DFT results

Crystal; Symmetry; Functional; Result
LaRhAuAl2; P4/nmm; DFT-r2SCAN; "field gradient Vzz (La) 0.96 ×10²¹ V/m²; field gradient's asymmetry (La) 0.00; quadrupole coupling size (La) 4.77 MHz; highest NQR line (La) 1.02 MHz; field gradient Vzz (Rh) 8.25 ×10²¹ V/m²; field gradient's asymmetry (Rh) 0.00"
ZrNi2ZnAl4; I4/mmm; DFT-r2SCAN; "field gradient Vzz (Al) 2.14 ×10²¹ V/m²; field gradient's asymmetry (Al) 0.39; quadrupole coupling size (Al) 7.58 MHz; highest NQR line (Al) 2.21 MHz"